First-principles data

La2Cu2O5 (Pbam) by r2SCAN linear response => magnon velocity from linear response 173.2 km/s